Relaxed structures from a DFT study of the etch step (*O)3SiF + Cl2(g) → (*O)2SiClF + *OCl (Cl2 breaking the Si-O back bond) on α-cristobalite SiO2(101) with 4.9 single silanols per nm²

They can include metastable forms, forms that only their symmetry keeps from distorting, and reference structures, such as a clean host or a free molecule. Many lattices were held, and may come from another functional. Learned potentials proposed many of the starting structures, and made any amorphous part.

A slab (2 Cl, 1 F, 15 H, 63 O and 32 Si atoms), relaxed in r2SCAN+rVV10 with the first 40 atoms held:
113
Lattice="12.8567 0 0 -2.0524 12.6918 0 0 0 22.5" pbc="T T F"
H 7.08 2.814 6
H 3.353 5.987 6
H -0.375 9.16 6
H 8.755 12.333 6
H 1.73 0.184 6.474
H 10.859 3.357 6.474
H 7.132 6.53 6.474
H 3.405 9.703 6.474
O 5.86 1.102 7.332
O 2.133 4.275 7.332
O 11.262 7.448 7.332
O 7.535 10.621 7.332
Si 6.589 2.542 7.355
Si 2.862 5.715 7.355
Si -0.866 8.888 7.355
Si 8.264 12.061 7.355
Si 2.254 0.295 7.843
O 9.267 0.518 7.774
Si 11.383 3.467 7.843
O 5.539 3.691 7.774
Si 7.656 6.64 7.843
O 1.812 6.864 7.774
Si 3.929 9.813 7.843
O 10.941 10.037 7.774
O 0 2.816 7.898
O 9.129 5.989 7.898
O 5.402 9.162 7.898
O 1.675 12.335 7.898
Si 5.232 0.017 8.345
O 2.383 1.84 8.29
Si 1.505 3.19 8.345
O 11.512 5.013 8.29
Si 10.634 6.363 8.345
O 7.785 8.186 8.29
Si 6.907 9.536 8.345
O 4.058 11.358 8.29
O 7.806 2.577 8.414
O 4.078 5.75 8.414
O 0.351 8.923 8.414
O 9.481 12.096 8.414
Si 5.377 4.893 8.849
Si 10.778 11.238 8.846
Si 9.108 1.72 8.85
O 10.408 2.678 8.866
O 6.682 5.846 8.867
Si 1.648 8.064 8.852
O 2.953 9.02 8.867
O -0.772 12.189 8.867
O 5.247 0.623 9.847
O 1.553 3.841 9.818
O 10.656 7.008 9.824
O 6.941 10.167 9.828
O 8.943 1.13 10.347
O 5.17 4.314 10.34
O 1.44 7.489 10.348
O 10.553 10.655 10.333
O 0.172 2.113 11.209
Si 4.647 0.384 11.327
Si 0.913 3.552 11.264
O 9.277 5.341 11.291
Si 10.043 6.767 11.295
O 5.511 8.508 11.278
Si 6.322 9.909 11.29
O 1.84 11.646 11.354
O -0.137 4.723 11.623
O 5.301 11.115 11.645
O 3.63 1.58 11.696
O 9.021 7.959 11.663
Si -1.738 10.828 11.837
Si 9.487 1.343 11.859
Si 5.718 4.504 11.851
Si 1.973 7.631 11.87
O 7.191 3.862 11.99
O 3.455 7.01 12.009
O -0.277 10.149 11.951
O 10.957 0.716 12.07
O 9.597 2.907 12.231
O -1.565 12.387 12.231
Si 12.506 1.071 12.341
Si 8.712 4.253 12.347
O 5.854 6.063 12.253
O 2.089 9.183 12.326
O 5.848 0.421 12.418
O 2.078 3.578 12.384
O 11.24 6.777 12.38
Si 4.982 7.414 12.354
O 7.49 9.928 12.401
Si 1.229 10.554 12.377
Si 5.134 12.281 12.746
O 8.459 0.564 12.836
Si 3.409 2.757 12.792
O 4.697 3.731 12.836
Si -0.34 5.863 12.759
O 0.967 6.817 12.84
Si 8.824 9.098 12.808
O 10.102 10.086 12.845
O -0.147 1.752 13.809
O 1.322 11.236 13.849
O 8.768 4.845 13.865
O 5.208 7.971 13.866
H 4.869 8.843 14.096
H 0.739 1.682 14.19
H 9.639 5.037 14.238
O -0.704 5.166 14.182
F 4.964 11.576 14.153
O 3.072 2.161 14.264
H -0.375 4.271 14.331
O 8.676 8.469 14.287
H 7.853 8.01 14.486
H 1.035 10.724 14.609
H 3.808 1.805 14.776
Cl 7.235 3.036 15.194
Cl 6.053 1.578 15.899

A slab (2 Cl, 1 F, 15 H, 63 O and 32 Si atoms), relaxed in r2SCAN+rVV10 with the first 40 atoms held:
113
Lattice="12.8567 0 0 -2.0524 12.6918 0 0 0 22.5" pbc="T T F"
H 7.08 2.814 6
H 3.353 5.987 6
H -0.375 9.16 6
H 8.755 12.333 6
H 1.73 0.184 6.474
H 10.859 3.357 6.474
H 7.132 6.53 6.474
H 3.405 9.703 6.474
O 5.86 1.102 7.332
O 2.133 4.275 7.332
O 11.262 7.448 7.332
O 7.535 10.621 7.332
Si 6.589 2.542 7.355
Si 2.862 5.715 7.355
Si -0.866 8.888 7.355
Si 8.264 12.061 7.355
Si 2.254 0.295 7.843
O 9.267 0.518 7.774
Si 11.383 3.467 7.843
O 5.539 3.691 7.774
Si 7.656 6.64 7.843
O 1.812 6.864 7.774
Si 3.929 9.813 7.843
O 10.941 10.037 7.774
O 0 2.816 7.898
O 9.129 5.989 7.898
O 5.402 9.162 7.898
O 1.675 12.335 7.898
Si 5.232 0.017 8.345
O 2.383 1.84 8.29
Si 1.505 3.19 8.345
O 11.512 5.013 8.29
Si 10.634 6.363 8.345
O 7.785 8.186 8.29
Si 6.907 9.536 8.345
O 4.058 11.358 8.29
O 7.806 2.577 8.414
O 4.078 5.75 8.414
O 0.351 8.923 8.414
O 9.481 12.096 8.414
Si 9.105 1.719 8.848
Si 10.771 11.239 8.849
O 10.411 2.669 8.861
Si 5.376 4.892 8.852
O 6.677 5.849 8.862
Si 1.642 8.057 8.853
O 2.949 9.017 8.87
O -0.769 12.18 8.867
O 1.6 3.89 9.789
O 10.725 7.059 9.793
O 5.261 0.565 9.877
O 6.939 10.131 9.853
O 5.19 4.296 10.342
O 1.4 7.434 10.324
O 10.461 10.727 10.347
O 8.948 1.16 10.367
O 0.299 2.11 11.143
O 9.057 5.586 11.123
Si 0.969 3.578 11.228
Si 10.035 6.867 11.23
Si 4.6 0.31 11.33
Si 6.35 9.923 11.339
O 1.725 11.605 11.307
O 5.416 8.598 11.362
O -0.159 4.67 11.574
O 9.157 8.155 11.591
O 3.652 1.568 11.674
O 5.515 11.267 11.721
Si 9.586 1.626 11.773
Si 11.025 10.907 11.849
O 9.743 3.223 11.88
Si 5.72 4.524 11.858
Si 1.874 7.58 11.864
O -0.418 10.148 11.902
O 7.212 3.932 12.044
O 3.384 7.04 12.013
O 10.998 0.918 12.063
Si 8.73 4.447 12.224
O 5.791 6.098 12.211
Si 12.568 1.17 12.324
O 2.139 3.641 12.342
O 1.841 9.118 12.317
Si 1.082 10.531 12.342
O -1.576 12.45 12.25
O 11.178 6.686 12.355
Si 4.905 7.438 12.387
O 5.712 0.207 12.53
O 7.465 9.846 12.491
Si -0.403 5.776 12.731
Si 3.425 2.753 12.758
O 4.725 3.707 12.844
O 0.906 6.717 12.833
Si 8.866 9.133 12.848
O 8.507 1.13 12.94
O 10.015 10.264 12.923
Si 4.609 11.676 12.979
F 3.718 10.381 13.261
O 8.943 5.034 13.719
O -0.057 1.912 13.76
O 1.118 11.272 13.796
O 5.107 7.887 13.929
H 9.852 5.086 14.05
H 0.852 1.887 14.101
O -0.791 5.032 14.125
O 3.006 2.099 14.193
H -0.521 4.106 14.211
H 4.703 8.717 14.203
O 8.848 8.382 14.272
Cl 9.002 1.791 14.424
H 8.291 7.606 14.382
H 3.452 1.285 14.451
H 0.892 10.744 14.566
Cl 5.444 11.81 14.809

A slab (2 Cl, 1 F, 15 H, 63 O and 32 Si atoms), relaxed in r2SCAN+rVV10 with the first 40 atoms held:
113
Lattice="12.8567 0 0 -2.0524 12.6918 0 0 0 22.5" pbc="T T F"
H 7.08 2.814 6
H 3.353 5.987 6
H -0.375 9.16 6
H 8.755 12.333 6
H 1.73 0.184 6.474
H 10.859 3.357 6.474
H 7.132 6.53 6.474
H 3.405 9.703 6.474
O 5.86 1.102 7.332
O 2.133 4.275 7.332
O 11.262 7.448 7.332
O 7.535 10.621 7.332
Si 6.589 2.542 7.355
Si 2.862 5.715 7.355
Si -0.866 8.888 7.355
Si 8.264 12.061 7.355
Si 2.254 0.295 7.843
O 9.267 0.518 7.774
Si 11.383 3.467 7.843
O 5.539 3.691 7.774
Si 7.656 6.64 7.843
O 1.812 6.864 7.774
Si 3.929 9.813 7.843
O 10.941 10.037 7.774
O 0 2.816 7.898
O 9.129 5.989 7.898
O 5.402 9.162 7.898
O 1.675 12.335 7.898
Si 5.232 0.017 8.345
O 2.383 1.84 8.29
Si 1.505 3.19 8.345
O 11.512 5.013 8.29
Si 10.634 6.363 8.345
O 7.785 8.186 8.29
Si 6.907 9.536 8.345
O 4.058 11.358 8.29
O 7.806 2.577 8.414
O 4.078 5.75 8.414
O 0.351 8.923 8.414
O 9.481 12.096 8.414
Si 9.106 1.719 8.848
Si 10.771 11.239 8.85
O 10.411 2.669 8.861
Si 5.376 4.892 8.852
O 6.677 5.848 8.862
Si 1.642 8.057 8.853
O 2.949 9.016 8.87
O -0.769 12.181 8.867
O 1.597 3.886 9.791
O 10.728 7.062 9.791
O 5.262 0.565 9.878
O 6.938 10.13 9.854
O 5.189 4.296 10.342
O 1.399 7.435 10.324
O 10.459 10.727 10.346
O 8.95 1.164 10.368
O 9.053 5.591 11.114
O 0.281 2.116 11.15
Si 0.963 3.579 11.23
Si 10.032 6.871 11.224
Si 4.598 0.309 11.329
Si 6.346 9.921 11.338
O 1.719 11.607 11.3
O 5.41 8.598 11.36
O -0.159 4.678 11.574
O 9.153 8.159 11.581
O 3.652 1.568 11.673
O 5.51 11.265 11.718
Si 9.576 1.636 11.779
O 9.739 3.233 11.885
Si 5.716 4.527 11.859
Si 1.871 7.586 11.865
O -0.426 10.152 11.908
Si 11.016 10.91 11.85
O 7.209 3.94 12.049
O 3.378 7.043 12.017
O 10.983 0.924 12.087
Si 8.726 4.458 12.222
O 5.785 6.1 12.211
Si 12.556 1.174 12.333
O 2.133 3.637 12.344
O 1.837 9.125 12.313
Si 1.075 10.537 12.339
O -1.589 12.454 12.25
O 11.172 6.691 12.352
Si 4.9 7.44 12.389
O 5.706 0.201 12.532
O 7.458 9.841 12.494
Si -0.407 5.784 12.729
Si 3.422 2.752 12.758
O 4.719 3.709 12.843
O 0.9 6.727 12.835
Si 8.861 9.129 12.844
O 8.479 1.148 12.933
O 10.004 10.266 12.922
Si 4.607 11.673 12.98
F 3.719 10.379 13.27
O 8.944 5.063 13.712
O -0.062 1.911 13.77
O 1.114 11.285 13.79
O 5.104 7.889 13.931
H 9.854 5.097 14.044
H 0.849 1.887 14.107
O -0.799 5.041 14.124
O 3.007 2.096 14.193
H -0.522 4.119 14.216
H 4.698 8.716 14.207
H 8.351 7.546 14.345
O 8.85 8.365 14.261
H 3.446 1.276 14.442
Cl 8.923 1.842 14.418
H 0.849 10.773 14.559
Cl 5.457 11.81 14.803

A slab (2 Cl, 1 F, 15 H, 63 O and 32 Si atoms), relaxed in r2SCAN+rVV10 with the first 40 atoms held:
113
Lattice="12.8567 0 0 -2.0524 12.6918 0 0 0 22.5" pbc="T T F"
H 7.08 2.814 6
H 3.353 5.987 6
H -0.375 9.16 6
H 8.755 12.333 6
H 1.73 0.184 6.474
H 10.859 3.357 6.474
H 7.132 6.53 6.474
H 3.405 9.703 6.474
O 5.86 1.102 7.332
O 2.133 4.275 7.332
O 11.262 7.448 7.332
O 7.535 10.621 7.332
Si 6.589 2.542 7.355
Si 2.862 5.715 7.355
Si -0.866 8.888 7.355
Si 8.264 12.061 7.355
Si 2.254 0.295 7.843
O 9.267 0.518 7.774
Si 11.383 3.467 7.843
O 5.539 3.691 7.774
Si 7.656 6.64 7.843
O 1.812 6.864 7.774
Si 3.929 9.813 7.843
O 10.941 10.037 7.774
O 0 2.816 7.898
O 9.129 5.989 7.898
O 5.402 9.162 7.898
O 1.675 12.335 7.898
Si 5.232 0.017 8.345
O 2.383 1.84 8.29
Si 1.505 3.19 8.345
O 11.512 5.013 8.29
Si 10.634 6.363 8.345
O 7.785 8.186 8.29
Si 6.907 9.536 8.345
O 4.058 11.358 8.29
O 7.806 2.577 8.414
O 4.078 5.75 8.414
O 0.351 8.923 8.414
O 9.481 12.096 8.414
Si 9.108 1.72 8.849
Si 5.376 4.893 8.849
Si 10.778 11.238 8.847
O 10.408 2.678 8.866
O 6.682 5.846 8.868
Si 1.649 8.064 8.852
O 2.953 9.02 8.868
O -0.772 12.19 8.868
O 5.247 0.626 9.846
O 1.552 3.844 9.816
O 10.653 7.004 9.827
O 6.934 10.166 9.831
O 8.942 1.129 10.344
O 5.167 4.311 10.339
O 1.44 7.484 10.346
O 10.554 10.656 10.335
O 0.161 2.124 11.209
Si 4.638 0.39 11.323
Si 0.904 3.561 11.26
O 9.254 5.355 11.302
Si 10.034 6.774 11.297
O 5.498 8.513 11.284
Si 6.312 9.913 11.293
O 1.825 11.654 11.347
O -0.144 4.737 11.61
O 3.62 1.588 11.685
O 9.021 7.975 11.655
O 5.292 11.12 11.651
Si -1.744 10.836 11.842
Si 9.483 1.35 11.857
Si 5.709 4.502 11.853
Si 1.967 7.633 11.869
O 7.179 3.856 11.997
O 3.447 7.01 12.021
O -0.285 10.155 11.968
O 10.951 0.724 12.076
O 9.593 2.917 12.218
O 5.846 6.062 12.249
O -1.57 12.397 12.229
Si 12.501 1.08 12.342
O 2.086 9.188 12.311
O 5.834 0.425 12.419
O 2.066 3.588 12.383
Si 8.699 4.255 12.351
O 11.228 6.779 12.385
Si 4.976 7.414 12.359
O 7.478 9.931 12.406
Si 1.227 10.558 12.374
Si 5.125 12.292 12.746
O 8.448 0.577 12.832
Si 3.394 2.761 12.787
O 4.683 3.733 12.836
Si -0.348 5.868 12.756
O 0.954 6.829 12.84
Si 8.818 9.106 12.806
O 10.089 10.103 12.849
O -0.149 1.761 13.81
O 1.341 11.237 13.846
O 8.751 4.833 13.874
O 5.209 7.965 13.871
H 4.911 8.851 14.1
H 0.742 1.703 14.182
O -0.699 5.155 14.173
F 4.96 11.598 14.16
O 3.047 2.154 14.252
H -0.375 4.257 14.307
H 9.619 5.026 14.253
O 8.675 8.466 14.281
H 7.865 7.982 14.473
H 1.089 10.712 14.61
H 3.773 1.776 14.764
Cl 7.189 3.034 15.227
Cl 6 1.6 15.968

A slab (2 Cl, 1 F, 15 H, 63 O and 32 Si atoms), relaxed in r2SCAN+rVV10 with the first 40 atoms held:
113
Lattice="12.8567 0 0 -2.0524 12.6918 0 0 0 22.5" pbc="T T F"
H 7.08 2.814 6
H 3.353 5.987 6
H -0.375 9.16 6
H 8.755 12.333 6
H 1.73 0.184 6.474
H 10.859 3.357 6.474
H 7.132 6.53 6.474
H 3.405 9.703 6.474
O 5.86 1.102 7.332
O 2.133 4.275 7.332
O 11.262 7.448 7.332
O 7.535 10.621 7.332
Si 6.589 2.542 7.355
Si 2.862 5.715 7.355
Si -0.866 8.888 7.355
Si 8.264 12.061 7.355
Si 2.254 0.295 7.843
O 9.267 0.518 7.774
Si 11.383 3.467 7.843
O 5.539 3.691 7.774
Si 7.656 6.64 7.843
O 1.812 6.864 7.774
Si 3.929 9.813 7.843
O 10.941 10.037 7.774
O 0 2.816 7.898
O 9.129 5.989 7.898
O 5.402 9.162 7.898
O 1.675 12.335 7.898
Si 5.232 0.017 8.345
O 2.383 1.84 8.29
Si 1.505 3.19 8.345
O 11.512 5.013 8.29
Si 10.634 6.363 8.345
O 7.785 8.186 8.29
Si 6.907 9.536 8.345
O 4.058 11.358 8.29
O 7.806 2.577 8.414
O 4.078 5.75 8.414
O 0.351 8.923 8.414
O 9.481 12.096 8.414
Si 9.106 1.719 8.849
Si 10.771 11.239 8.849
O 10.411 2.669 8.861
Si 5.376 4.892 8.852
O 6.677 5.849 8.862
Si 1.643 8.057 8.853
O 2.949 9.017 8.87
O -0.769 12.18 8.867
O 1.598 3.889 9.79
O 10.723 7.06 9.793
O 5.261 0.565 9.878
O 6.941 10.133 9.852
O 5.189 4.296 10.342
O 1.403 7.433 10.324
O 10.459 10.727 10.346
O 8.949 1.162 10.368
O 0.291 2.113 11.147
O 9.055 5.59 11.126
Si 0.965 3.58 11.229
Si 10.033 6.871 11.23
Si 4.597 0.31 11.328
Si 6.346 9.923 11.334
O 1.719 11.606 11.302
O 5.416 8.595 11.356
O -0.161 4.673 11.574
O 9.155 8.159 11.592
O 3.65 1.569 11.67
O 5.506 11.265 11.712
Si 9.58 1.63 11.778
Si 11.02 10.91 11.849
O 9.74 3.227 11.885
Si 5.717 4.523 11.858
Si 1.874 7.582 11.865
O -0.423 10.151 11.905
O 7.209 3.932 12.045
O 3.383 7.045 12.023
O 10.99 0.923 12.079
Si 8.726 4.45 12.227
O 5.79 6.097 12.211
Si 12.562 1.173 12.33
O 2.135 3.642 12.342
O 1.836 9.121 12.314
Si 1.078 10.534 12.339
O -1.583 12.453 12.251
O 11.176 6.69 12.356
Si 4.907 7.439 12.386
O 5.704 0.202 12.532
O 7.459 9.851 12.49
Si -0.404 5.78 12.732
Si 3.421 2.752 12.756
O 4.72 3.708 12.843
O 0.905 6.72 12.833
Si 8.859 9.137 12.847
O 8.49 1.135 12.935
O 10.01 10.266 12.923
Si 4.604 11.671 12.974
F 3.716 10.375 13.258
O 8.932 5.036 13.723
O -0.06 1.914 13.766
O 1.118 11.277 13.793
O 5.124 7.892 13.927
H 0.85 1.892 14.105
O -0.79 5.039 14.128
H 9.84 5.105 14.052
O 3.005 2.091 14.189
H -0.519 4.115 14.217
H 4.718 8.72 14.203
O 8.835 8.388 14.272
H 3.429 1.258 14.424
Cl 8.961 1.803 14.422
H 8.231 7.65 14.397
H 0.895 10.749 14.563
Cl 5.45 11.797 14.8

A slab (2 Cl, 1 F, 15 H, 63 O and 32 Si atoms), relaxed in r2SCAN+rVV10 with the first 40 atoms held:
113
Lattice="12.8567 0 0 -2.0524 12.6918 0 0 0 22.5" pbc="T T F"
H 7.08 2.814 6
H 3.353 5.987 6
H -0.375 9.16 6
H 8.755 12.333 6
H 1.73 0.184 6.474
H 10.859 3.357 6.474
H 7.132 6.53 6.474
H 3.405 9.703 6.474
O 5.86 1.102 7.332
O 2.133 4.275 7.332
O 11.262 7.448 7.332
O 7.535 10.621 7.332
Si 6.589 2.542 7.355
Si 2.862 5.715 7.355
Si -0.866 8.888 7.355
Si 8.264 12.061 7.355
Si 2.254 0.295 7.843
O 9.267 0.518 7.774
Si 11.383 3.467 7.843
O 5.539 3.691 7.774
Si 7.656 6.64 7.843
O 1.812 6.864 7.774
Si 3.929 9.813 7.843
O 10.941 10.037 7.774
O 0 2.816 7.898
O 9.129 5.989 7.898
O 5.402 9.162 7.898
O 1.675 12.335 7.898
Si 5.232 0.017 8.345
O 2.383 1.84 8.29
Si 1.505 3.19 8.345
O 11.512 5.013 8.29
Si 10.634 6.363 8.345
O 7.785 8.186 8.29
Si 6.907 9.536 8.345
O 4.058 11.358 8.29
O 7.806 2.577 8.414
O 4.078 5.75 8.414
O 0.351 8.923 8.414
O 9.481 12.096 8.414
Si 9.109 1.722 8.849
O 10.409 2.679 8.864
Si 5.378 4.891 8.852
O 6.679 5.849 8.865
Si 1.65 8.064 8.855
O 2.953 9.022 8.866
Si 10.776 11.237 8.85
O -0.773 12.188 8.867
O 5.262 0.638 9.835
O 1.531 3.837 9.822
O 10.67 7.021 9.815
O 6.901 10.174 9.83
O 5.196 4.292 10.342
O 10.531 10.661 10.338
O 8.944 1.152 10.351
O 1.465 7.485 10.353
O 0.121 2.156 11.25
O 9.183 5.374 11.204
Si 9.986 6.78 11.25
Si 4.596 0.423 11.286
Si 0.875 3.59 11.271
O 5.46 8.558 11.316
Si 6.265 9.962 11.296
O 1.731 11.716 11.291
O 3.597 1.652 11.597
O -0.159 4.784 11.61
O 8.974 7.991 11.581
O 5.27 11.188 11.648
Si 9.443 1.404 11.872
Si 5.683 4.525 11.871
Si 1.932 7.699 11.892
Si 11.054 10.846 11.859
O -0.338 10.19 12.004
O 10.899 0.771 12.141
O 7.157 3.917 12.124
O 3.403 7.083 12.141
O 9.569 2.975 12.219
O 5.8 6.099 12.197
O -1.649 12.407 12.244
O 2.036 9.267 12.263
O 5.755 0.445 12.419
Si 12.457 1.11 12.382
O 2.041 3.633 12.394
Si 8.699 4.328 12.35
O 11.14 6.779 12.383
Si 4.949 7.456 12.393
O 7.448 9.983 12.395
Si 1.177 10.63 12.357
Si 3.362 2.769 12.749
Si -0.396 5.918 12.746
Si 8.749 9.092 12.75
O 8.368 0.67 12.829
O 4.636 3.761 12.841
O 0.877 6.911 12.836
O 10.031 10.076 12.849
Si 5.069 12.348 12.753
O 8.924 5.02 13.81
O 1.316 11.354 13.806
O -0.156 1.77 13.85
O 5.146 8.019 13.907
H 0.759 1.745 14.17
O 3.008 2.042 14.164
H 9.827 4.97 14.157
O -0.764 5.216 14.169
H 6.045 8.202 14.217
O 8.392 8.348 14.152
F 4.917 11.695 14.179
H 8.712 7.445 14.273
H 3.452 1.207 14.357
H -0.325 4.388 14.391
H 1.242 10.796 14.592
Cl 2.999 8.511 15.315
Cl 1.198 8.937 16.097

A slab (2 Cl, 1 F, 15 H, 63 O and 32 Si atoms), relaxed in r2SCAN+rVV10 with the first 40 atoms held:
113
Lattice="12.8567 0 0 -2.0524 12.6918 0 0 0 22.5" pbc="T T F"
H 7.08 2.814 6
H 3.353 5.987 6
H -0.375 9.16 6
H 8.755 12.333 6
H 1.73 0.184 6.474
H 10.859 3.357 6.474
H 7.132 6.53 6.474
H 3.405 9.703 6.474
O 5.86 1.102 7.332
O 2.133 4.275 7.332
O 11.262 7.448 7.332
O 7.535 10.621 7.332
Si 6.589 2.542 7.355
Si 2.862 5.715 7.355
Si -0.866 8.888 7.355
Si 8.264 12.061 7.355
Si 2.254 0.295 7.843
O 9.267 0.518 7.774
Si 11.383 3.467 7.843
O 5.539 3.691 7.774
Si 7.656 6.64 7.843
O 1.812 6.864 7.774
Si 3.929 9.813 7.843
O 10.941 10.037 7.774
O 0 2.816 7.898
O 9.129 5.989 7.898
O 5.402 9.162 7.898
O 1.675 12.335 7.898
Si 5.232 0.017 8.345
O 2.383 1.84 8.29
Si 1.505 3.19 8.345
O 11.512 5.013 8.29
Si 10.634 6.363 8.345
O 7.785 8.186 8.29
Si 6.907 9.536 8.345
O 4.058 11.358 8.29
O 7.806 2.577 8.414
O 4.078 5.75 8.414
O 0.351 8.923 8.414
O 9.481 12.096 8.414
Si 9.108 1.721 8.848
Si 5.378 4.893 8.849
O 10.408 2.679 8.866
O 6.681 5.847 8.865
Si 1.649 8.063 8.853
O 2.953 9.02 8.866
Si 10.778 11.237 8.851
O -0.773 12.191 8.866
O 5.237 0.633 9.842
O 1.541 3.838 9.82
O 10.67 7.016 9.82
O 6.916 10.174 9.828
O 8.938 1.136 10.345
O 5.187 4.303 10.339
O 1.449 7.474 10.344
O 10.561 10.66 10.343
O 0.133 2.14 11.23
O 9.237 5.358 11.245
Si 4.603 0.405 11.31
Si 0.888 3.572 11.265
Si 10.019 6.775 11.27
O 5.498 8.526 11.296
Si 6.284 9.937 11.292
O 1.773 11.679 11.327
O -0.153 4.76 11.606
O 9 7.973 11.62
O 5.275 11.152 11.646
O 3.601 1.62 11.666
Si 9.462 1.362 11.861
Si 5.709 4.525 11.855
Si 1.964 7.651 11.87
Si 11.095 10.843 11.861
O -0.298 10.189 12.017
O 10.924 0.731 12.098
O 7.183 3.893 12.051
O 3.437 7.022 12.056
O 9.59 2.932 12.216
O 5.847 6.089 12.218
O -1.607 12.405 12.249
Si 8.716 4.282 12.337
O 2.089 9.213 12.264
O 5.793 0.439 12.414
Si 12.474 1.093 12.362
O 2.05 3.607 12.389
O 11.186 6.78 12.391
Si 4.964 7.435 12.38
O 7.468 9.975 12.39
Si 1.226 10.573 12.383
Si -0.365 5.892 12.748
Si 5.09 12.317 12.745
O 8.408 0.614 12.832
Si 3.386 2.784 12.779
O 4.673 3.76 12.832
O 0.926 6.863 12.834
Si 8.776 9.102 12.765
O 10.06 10.082 12.845
O -0.172 1.771 13.829
O 8.891 4.913 13.84
O 5.063 8.03 13.881
O 1.335 11.176 13.887
H 0.707 1.67 14.219
O 3.053 2.17 14.245
H 9.796 4.885 14.188
O -0.738 5.18 14.166
H 5.939 8.224 14.235
O 8.426 8.404 14.19
F 4.907 11.651 14.166
H -0.326 4.329 14.354
H 8.814 7.545 14.381
H 2.032 10.828 14.45
H 3.789 1.824 14.764
Cl 7.227 3.119 15.248
Cl 6.038 1.677 15.961

A slab (2 Cl, 1 F, 15 H, 63 O and 32 Si atoms), relaxed in r2SCAN+rVV10 with the first 40 atoms held:
113
Lattice="12.8567 0 0 -2.0524 12.6918 0 0 0 22.5" pbc="T T F"
H 7.08 2.814 6
H 3.353 5.987 6
H -0.375 9.16 6
H 8.755 12.333 6
H 1.73 0.184 6.474
H 10.859 3.357 6.474
H 7.132 6.53 6.474
H 3.405 9.703 6.474
O 5.86 1.102 7.332
O 2.133 4.275 7.332
O 11.262 7.448 7.332
O 7.535 10.621 7.332
Si 6.589 2.542 7.355
Si 2.862 5.715 7.355
Si -0.866 8.888 7.355
Si 8.264 12.061 7.355
Si 2.254 0.295 7.843
O 9.267 0.518 7.774
Si 11.383 3.467 7.843
O 5.539 3.691 7.774
Si 7.656 6.64 7.843
O 1.812 6.864 7.774
Si 3.929 9.813 7.843
O 10.941 10.037 7.774
O 0 2.816 7.898
O 9.129 5.989 7.898
O 5.402 9.162 7.898
O 1.675 12.335 7.898
Si 5.232 0.017 8.345
O 2.383 1.84 8.29
Si 1.505 3.19 8.345
O 11.512 5.013 8.29
Si 10.634 6.363 8.345
O 7.785 8.186 8.29
Si 6.907 9.536 8.345
O 4.058 11.358 8.29
O 7.806 2.577 8.414
O 4.078 5.75 8.414
O 0.351 8.923 8.414
O 9.481 12.096 8.414
Si 9.108 1.72 8.849
Si 5.376 4.894 8.846
O 10.408 2.677 8.866
O 6.681 5.847 8.867
Si 1.649 8.065 8.852
O 2.954 9.02 8.866
Si 10.779 11.238 8.85
O -0.772 12.192 8.866
O 5.248 0.635 9.842
O 1.55 3.837 9.82
O 10.651 7.004 9.825
O 6.932 10.168 9.83
O 8.933 1.13 10.345
O 5.168 4.306 10.333
O 1.446 7.485 10.346
O 10.572 10.658 10.341
O 0.132 2.137 11.216
Si 4.622 0.386 11.308
Si 0.899 3.563 11.265
O 9.265 5.357 11.313
Si 10.038 6.781 11.3
O 5.504 8.512 11.288
Si 6.316 9.912 11.294
O 1.831 11.64 11.315
O -0.13 4.753 11.617
O 3.605 1.58 11.683
O 9.022 7.98 11.657
O 5.292 11.118 11.651
Si 5.716 4.498 11.842
Si 9.474 1.347 11.857
Si 1.98 7.643 11.866
Si -1.738 10.845 11.854
O 7.186 3.85 11.988
O 3.456 7.008 12.019
O -0.276 10.178 12
O 10.936 0.709 12.074
O 9.595 2.912 12.225
O 5.859 6.058 12.235
O -1.575 12.41 12.229
Si 12.483 1.083 12.344
O 2.118 9.202 12.285
O 5.81 0.413 12.419
O 2.063 3.571 12.387
Si 8.703 4.253 12.352
O 11.237 6.794 12.382
Si 4.985 7.405 12.356
O 7.481 9.939 12.405
Si 1.241 10.561 12.378
Si 5.112 12.294 12.735
O 8.43 0.582 12.833
Si 3.399 2.757 12.786
O 4.689 3.731 12.825
Si -0.337 5.887 12.76
O 0.965 6.847 12.841
Si 8.819 9.112 12.81
O 10.088 10.109 12.849
O -0.181 1.763 13.813
O 8.744 4.822 13.88
O 5.228 7.94 13.874
O 1.275 11.17 13.882
H 4.849 8.784 14.139
H 0.678 1.633 14.235
O -0.696 5.178 14.178
F 4.902 11.607 14.153
O 3.097 2.157 14.263
H -0.362 4.285 14.322
H 9.607 5.029 14.262
O 8.665 8.471 14.283
H 2.126 11.353 14.289
H 7.835 8.022 14.478
H 3.852 1.98 14.837
Cl 7.194 3.072 15.213
Cl 5.979 1.694 16.022
